Simulation summary

Crystal, Case, Method, Remark, Result
a-HfO2 (6.7 OH/nm²), "trichloro(cyclopentadienyl)hafnium adsorbed on a full inhibitor layer of aniline (bound by aniline + OH* → C6H6N* + H2O; 4.2 per nm²), A = 1.19 nm² per cell", r2SCAN+rVV10, one patch of a glass that a learned potential made, "nearest-neighbour distance from the molecule's Cl to inhibitor H 2.86 Å; vertical position of the precursor's Hf atom relative to the topmost non-hydrogen atom of the unperturbed layer, positive above 1.3 Å; net charge of the adsorbed molecule by Bader charge analysis 0.00 e"
wurtzite CoO(0001) with 5.7 bridging OH per nm² (a model of native cobalt oxide), "reaction HfCl4 → HfCl3* + Cl* at a full inhibitor layer of 3-hexyne (bound by hexyne + H* → C6H11*; 2.8 per nm²), less one molecule per cell,, A = 1.40 nm², P = 10 Pa", transition-state theory on rev-vdW-DF2//r2SCAN+rVV10, not checked against measurements; this method nearly closes the oxide's gap; with estimated vibrations, log10 of the rate constant from the adsorbed state in s⁻¹ at 250 °C 11.6
"distorted cubic TaN(100), bare", "reaction Ru(EtCp)(NC4H4) → Ru(NC4H4)* + EtCp* (Ru(EtCp)(NC4H4) = (ethylcyclopentadienyl)(pyrrolyl)ruthenium), A = 1.54 nm² per cell", rev-vdW-DF2//r2SCAN+rVV10, not checked against measurements; a structure isn't fully relaxed; its electronic state is in doubt; the ideal slab's distortion is peculiar to this cell, "ΔE_rxn (separated reactants → adsorbed products, surface annealed) -2.20 eV"
bare W(110) surface, "reaction Y(MeCp)3 → C18H20Y* + H* (by C-H scission; Y(MeCp)3 = tris(methylcyclopentadienyl)yttrium), A = 1.13 nm² per cell", r2SCAN+rVV10, not checked against measurements, "ΔE_rxn (separated reactants → adsorbed products, surface annealed) -5.24 eV"
"amorphous MoO3, OH coverage 4.1 nm⁻² (native MoOx model)", "reaction Hf(NMe2)4 → Hf(NMe2)3* + NMe2* (Hf(NMe2)4 = tetrakis(dimethylamido)hafnium) at a full inhibitor layer of 3-hexyne (bound by hexyne + H* → C6H11*; 2.7 per nm²), less one molecule per cell,, A = 1.46 nm² per cell", rev-vdW-DF2//r2SCAN+rVV10, "not checked against measurements; a surface atom is drawn up, over an unknown barrier; one patch of a glass that a learned potential made", energy change of reaction from isolated reactants to adsorbed products -1.45 eV
amorphous Al2O3 with 7.2 OH per nm², "H2 adsorbed on a full inhibitor layer of trimethoxy(phenyl)silane (bound by SiPh(OMe)3 + H* → SiC8H11O2* + CH4O; 1.8 per nm²), 1.11 nm² cell", r2SCAN+rVV10, one patch of a glass that a learned potential made; the slab has a lower form, nearest-neighbour distance from the molecule's H to surface O 2.57 Å; net charge of the adsorbed molecule by Bader charge analysis 0.00 e
bare Cu(111) surface, "bis(diethylamino)silane adsorbed on a full inhibitor layer of aniline (bound by aniline → C6H6N* + ½ H2; 5.4 per nm²), less one molecule per cell,, A = 1.48 nm², P = 10 Pa", transition-state theory on rev-vdW-DF2//r2SCAN+rVV10, not checked against measurements; with estimated vibrations, "lg θeq for molecular adsorption at 250 °C, with no reactions considered -10.6"
bare Ru(0001) surface, "reaction Ru(tmm)(CO)3 → C7H5O3Ru* + H* (by C-H scission; Ru(tmm)(CO)3 = tricarbonyl(trimethylenemethane)ruthenium) at a full inhibitor layer of hexafluoroacetylacetone (enol) (bound by Hhfac → C5HO2F6* + ½ H2; 2.5 per nm²), A = 1.57 nm², P = 10 Pa", transition-state theory on optB88-vdW//r2SCAN+rVV10, "not checked against measurements; the inhibitors move aside, over an unknown barrier; with estimated vibrations", "activation energy for reaction out of the adsorbed state from the Arrhenius equation at 250 °C 1.48 eV; log10 of the rate constant from the adsorbed state in s⁻¹ at 250 °C -1.8; log kb (base 10, backward reaction, s⁻¹) at 250 °C 7.4; log10 of the reaction probability at 250 °C -14.9"
amorphous Si3N4 with 4.3 NH2 and 4.3 NH per nm², "bis(N,N'-diisopropylacetamidinato)manganese adsorbed, 2.33 nm² cell", r2SCAN+rVV10, one patch of a glass that a learned potential made; the adsorbed molecule has a nearly broken bond; the slab has a lower form, nearest-neighbour distance from the molecule's Mn to surface N 2.31 Å; nearest-neighbour distance from the molecule's N to surface H 2.37 Å; Δd_max(Mn–N)/d0 upon adsorption 34 %; net charge of the adsorbed molecule by Bader charge analysis -0.08 e
"amorphous WO3 slab with a surface OH density of 4.1 per nm², modeling the native oxide on tungsten", "reaction C2H5O* + H2O → EtOH + OH* at a full inhibitor layer of ethanol (bound by EtOH + OH* → C2H5O* + H2O; 3.4 per nm²), A = 1.46 nm², P = 10 Pa", transition-state theory on r2SCAN+rVV10, this method missed its lab check on layers' densities and losses; a lower path may exist; one patch of a glass that a learned potential made; the loss may only thin the layer, "log10 of the net rate per site in s⁻¹ at 150 °C, ignoring competing reactions -7.2; log10 of the net rate per site in s⁻¹ at 250 °C, ignoring competing reactions -5.2; log10 of the net rate per site in s⁻¹ at 350 °C, ignoring competing reactions -3.8; log10 of the net rate per site in s⁻¹ at 450 °C, ignoring competing reactions -2.8"
"bare ruthenium(0001) versus amorphous HfO2, OH coverage 6.7 nm⁻²", "initial uptake of methoxo(methyl)bis(methylcyclopentadienyl)hafnium with no inhibitor, p_precursor = 10 Pa", transition-state theory on optB88-vdW//r2SCAN+rVV10 (no better than guessing on published processes), "r2SCAN+rVV10 missed its lab check on sticking probabilities; first steps on ideal surfaces, not a film's selectivity; one patch of a glass that a learned potential made; this approach missed its lab check on selectivity; uptake on HfO2 may be too low; uptake on Ru(0001) may be too high", log10 of the uptake selectivity for Ru(0001) over HfO2 (ratio of rates) at 350 °C 2.8
amorphous SiO2 with 4.1 × 10¹⁴ F atoms/cm², "tetrakis(ethylmethylamido)hafnium adsorbed, A = 1.45 nm² per cell", ωB97M-V//r2SCAN+rVV10, not checked against measurements; one patch of a glass that a learned potential made; the slab has a lower form, molecular adsorption energy (negative if bound) -1.41 eV